YZn$_{3}$InO$_{6}$ in R3m
functional: DFT-PBEsol
Debye temperature from elastic wave velocities: 372.1 K

InGa2AlN2As2 in Pm
functional: PET-MAD-S 1.6 (machine-learned potential)
Debye temperature from elastic wave velocities: 360.7 K

Sc$_{2}$NiAg in P4/mmm
functional: DFT-PBEsol
Debye temperature from elastic wave velocities: 317.4 K

ordered GaP$_{0.8}$As$_{0.2}$ in Imm2
functional: GFN1-xTB (tight binding)
Debye temperature from elastic wave velocities: 355.8 K

BaCdAsH in P4/nmm
functional: DFT-PBEsol
Debye temperature from elastic wave velocities: 239.8 K

IrRhCu2 in P4mm
functional: DFT-PBEsol
Debye temperature from elastic wave velocities: 393.4 K

ordered Sn$_{0.5}$Ge$_{0.2}$Si$_{0.3}$ in Imm2
functional: PET-MAD-S 1.6 (machine-learned potential)
Debye temperature from elastic wave velocities: 262.0 K

NaIrSe$_{2}$ in P$\bar{3}$m1
functional: GAM
Debye temperature from elastic wave velocities: 239.0 K

In4AlPAs4 in I-4m2
functional: DFT-PBEsol
Debye temperature from elastic wave velocities: 268.2 K

NbTiVSi$_{6}$ in Fmm2
functional: DFT-PBEsol
Debye temperature from elastic wave velocities: 658.0 K

CsRbWF$_{6}$ in P3m1
functional: DFT-PBEsol
Debye temperature from elastic wave velocities: 174.9 K

MgGa$_{2}$Se$_{4}$ in P$\bar{4}$2m
functional: DFT (LDA)
Debye temperature from elastic wave velocities: 241.3 K

Rb$_{2}$PdCl$_{2}$FBr in Amm2
functional: DFT-PBEsol
Debye temperature from elastic wave velocities: 158.9 K

Y$_{2}$LiSn in P4/mmm
functional: DFT-HSE06
Debye temperature from elastic wave velocities: 300.2 K

TiRhCu$_{2}$ in P4/mmm
functional: DFT-PBEsol
Debye temperature from elastic wave velocities: 348.4 K

Y$_{2}$Se$_{3}$ in R$\bar{3}$c
functional: SOGGA
Debye temperature from elastic wave velocities: 216.1 K

Ba4SbBiO in I4mm
functional: DFT-PBEsol
Debye temperature from elastic wave velocities: 180.5 K

Sr$_{3}$HgF$_{8}$ in Pm$\bar{3}$m
functional: PET-OMAD-S (machine-learned potential)
Debye temperature from elastic wave velocities: 261.5 K

Ga$_{3}$B$_{4}$Sb$_{7}$ in R3m
functional: DFT-PBEsol
Debye temperature from elastic wave velocities: 318.0 K

LaLuNSeF in C2/m
functional: DFT-PBEsol
Debye temperature from elastic wave velocities: 255.9 K

MgZnGa in F$\bar{4}$3m
functional: DFT-PBEsol
Debye temperature from elastic wave velocities: 300.2 K

TiRuCu$_{2}$ in P4/mmm
functional: DFT-PBEsol
Debye temperature from elastic wave velocities: 441.3 K

Na3HCl2 in P-3m1
functional: GAM
Debye temperature from elastic wave velocities: 281.6 K

LaTlSSe in P-6m2
functional: DFT-PBEsol
Debye temperature from elastic wave velocities: 187.9 K